First-principles data

germanium (Ge) [Fd-3m], N substituting for Ge at an undissociated screw dislocation, Burgers vector 1/2⟨110⟩, line along ⟨110⟩, core structure: glide set, reconstructed with a double period, one defect per 16.1 Å of line
functional: r2SCAN meta-GGA
N nearest-neighbour distance at the dislocation core (q = -1): 1.90 Å
q_Löwdin(N) at the dislocation core, defect charge q = -1: -0.76 e
core-centre distance of the minimum-energy site, charge -1: 1.2 Å
excess Voronoi cell volume in the defect-free core at its preferred segregation site (charge state -1): 5.3 %